Calculated properties

- hexagonal ReMo$_{2}$NbS$_{8}$ (space group P-6m2): PBE+D3(BJ) density of states within about 0.4 eV of the Fermi level 0.395 states/eV per atom, spin polarisation near the Fermi level 9.05 %, largest spin moment on one atom 0.360 μB